Calculated properties

With LAK, we obtain for trigonal Cu2ScGaO4 (P-3m1) (1 + 1 superlattice) a calculated band gap of 1.59 eV.
With MACE-MPA-0 (machine-learned potential), we obtain for orthorhombic PdPtGe2 (Pmc2_1) an arithmetic mean of the Voigt and Reuss shear moduli of 42.24 GPa, a VRH Young's modulus of 114.2 GPa, a Γ-point frequency of the computational cell's topmost phonon branch of 213.3 cm-1, a VRH Poisson's ratio of 0.351, a longitudinal wave velocity of the polycrystalline aggregate of 4.069 km s⁻¹ and an isotropic aggregate VS of 1.947 km s⁻¹.
Calculations on monoclinic ordered Na2Si0.5Ge0.5O3 (Cm) (1 + 1 superlattice) with DFT (r2SCAN) (remark: doubtful: it includes the strain energy of another functional's geometry) yield an enthalpy of formation of -2.28 eV/atom.
Calculations on trigonal ordered Ta0.5Nb0.5SiC2 (P3m1) (1 + 1 superlattice) with rSCAN yield a density of electronic states g(E) within roughly 0.4 eV on either side of the Fermi level of 0.341 states/eV per atom.
With rev-vdW-DF2, we obtain for a 2D form of CrPCl (two layers, turned 180°, P over P) (remark: doubtful: the gap is so narrow that the bands may be crossed or inverted) a calculated band gap of 0.02 eV.
With DFT-PBEsol, we obtain for monoclinic ordered CoNiSi1.5Ge0.5 (Pm) (1 + 1 superlattice) a density of electronic states g(E) within roughly 0.4 eV on either side of the Fermi level of 0.383 states/eV per atom.
With DFT-PBE, we obtain for TiNbSi2 (Immm) a volume of 15.3 Å^3/atom.
With optB88-vdW, we obtain for a 2D form of GaS (two layers, parallel, S over S) an electron affinity χ of 4.06 eV.
With PBE0@PBE, we obtain for trigonal ordered Cd0.25Mg0.25Zn0.5S (P3m1) a calculated band gap of 3.50 eV.
With DFT-PBEsol, we obtain for monoclinic ordered Al0.25In0.25Ga0.5Sb (Pm) (1 + 1 superlattice) a density of 5.289 g cm⁻³, a mean nearest-neighbor separation of 2.670 Å, a lattice parameter along the a axis of 7.233 Å, a lattice constant b of 4.388 Å, a unit-cell edge length c of 7.600 Å and an interaxial angle β in the conventional cell of 90.02 deg.
Calculations on trigonal ScNb (P-3m1) (4 + 4 superlattice) with DFT-PBE yield a density of electronic states g(E) within roughly 0.4 eV on either side of the Fermi level of 1.527 states/eV per atom.
Calculations on Y2TaNbO8 (P1) (1 + 1 superlattice) with PBE0@PBE yield a calculated band gap of 5.54 eV.
Calculations on ZrPdSi2 (Pmn21) with DFT-PBEsol yield an enthalpy of formation of -0.74 eV/atom.
Calculations on a sheet of MoTe2 (two layers, turned 180°, Te over Mo) with DFT-PBE yield an electron affinity χ of 3.79 eV.
With PBEsol+D3, we obtain for a 2D form of InTe (two layers, turned 180°, Te over In) an interlayer binding energy Eb of the two sheets of 0.320 J/m².
With PET-OMat-S+D3(BJ) (machine-learned potential), we obtain for hexagonal ordered W0.5Mo0.5SeS (P-6m2) (4 + 4 superlattice) a C44 of 14.43 GPa and a VRH Poisson's ratio of 0.240.
Calculations on tetragonal ordered ZnS0.5Te0.25Se0.25 (P-4m2) (1 + 1 superlattice) with DFT-PBE yield a C44 of 36.98 GPa.
With LAK, we obtain for Ge2SSe (Cm) (remark: doubtful: it includes the strain energy of another functional's geometry) an enthalpy of formation of -0.03 eV/atom.
With PET-MAD-S 1.6 (machine-learned potential), we obtain for tetragonal In4Al2PNSb4 (P-4m2) (1 + 1 superlattice) a Debye temperature (elastic) of 243.8 K.
Calculations on orthorhombic CsAgO (Cmcm) with DFT-PBE yield an enthalpy of formation of -0.75 eV/atom.
With DFT-PBE, we obtain for monoclinic Li2Cu2TiS4 (Cm) (2 + 2 superlattice) a bulk modulus of 45 GPa.
With SCAN, we obtain for cubic CaBrCl (F-43m) (1 + 1 superlattice) a calculated band gap of 4.84 eV.
Calculations on a 2D form of SnSSe (two layers, turned 180°, Se over Se) with PET-MAD-S 1.6+D3(BJ) (machine-learned potential) yield an interlayer binding energy Eb of the two sheets of 0.285 J/m².
Calculations on hexagonal BaLaAl2Si2 (P6/mmm) (2 + 2 superlattice) with PET-OMAD-S (machine-learned potential) yield an enthalpy of formation of -0.37 eV/atom.
Calculations on orthorhombic SnPbS2 (Pmn2_1) (2 + 2 superlattice) with rev-vdW-DF2 yield a hole conductivity effective mass (directional harmonic mean) of 0.366 m_e.
With DFT (r2SCAN), we obtain for CaSb2 (Cmcm) a density of electronic states g(E) within roughly 0.4 eV on either side of the Fermi level of 0.259 states/eV per atom.
With DFT (r2SCAN), we obtain for trigonal HgPbMg2Se4 (P3m1) (1 + 1 superlattice) an electron effective mass m* of 0.16 m_e.
Calculations on MnAlSi (P4/nmm) with SevenNet-0 (machine-learned potential) yield an arithmetic mean of the Voigt and Reuss shear moduli of 22.71 GPa, a VRH Young's modulus of 64.47 GPa, a C11 of 160.4 GPa, a C12 of 82.70 GPa, a C13 of 134.6 GPa and a C33 of 294.1 GPa.
With DFT (r2SCAN), we obtain for H-phase Ti2AlN an enthalpy of formation of -1.31 eV/atom.
With DFT-PBE, we obtain for triclinic Mg3In3SiGe (P1) (2 + 2 superlattice) a calculated band gap of 0.00 eV.
Calculations on monoclinic CoPtAl2 (P2_1) with DFT (LDA) yield a calculated band gap of 0.00 eV.
Calculations on a sheet of InScSTe2 (two layers, parallel, S over Te) with HSEsol (remark: doubtful) yield an electron affinity χ of 4.69 eV.